First-principles data

Task: estimate the r2SCAN meta-GGA result for magnesium substituting for gallium together with added hydrogen near the amorphous HfO₂/amorphous InGaZnO₄ interface (3.1 Å deep in a-InGaZnO₄, measured from interface 1) (remark: one site in one model; a metastable level in HSE06; the glass itself may hold the carrier; involves a charge at which the stack's own anions bond to each other; its depth differs with its charge; the same calculation in HSE06 missed its lab check).
Answer: ε(+2/+1) − E_VBM, a-InGaZnO₄ 1.47 eV

Task: estimate the TASK result for aluminum on gallium's site with extra fluorine near the interface of amorphous SiO₂ on amorphous InGaZnO₄, model 2 (6.4 Å deep in a-InGaZnO₄, measured from interface 1) (remark: one site in one model; the glass itself may hold the carrier; the passivant doesn't stay bonded at the defect; includes a wider rearrangement of the stack; involves a charge at which the stack's own anions bond to each other; the same calculation in HSE06 missed its lab check).
Answer: ε(+2/-1) − E_VBM, a-InGaZnO₄ 0.29 eV

Task: estimate the HSE06 hybrid DFT result for interstitial O near the interface of amorphous Al2O3 on amorphous InGaZnO4 (5.0 Å into the amorphous Al2O3 from interface 2, bonded to 1 O at charge +2, bonded to 3 Al at charge -2) (remark: one site in one model; the glass itself may hold the carrier; not converged with the cell's size; its depth differs with its charge; this method missed its lab check).
Answer: ε(+2/0) − E_VBM, a-InGaZnO₄ 0.92 eV, E_CBM(a-InGaZnO₄) − ε(+2/0) 1.71 eV, ε(+2/0) − E_VBM, a-Al₂O₃ 0.61 eV and E_CBM(a-Al₂O₃) − ε(+2/0) 4.83 eV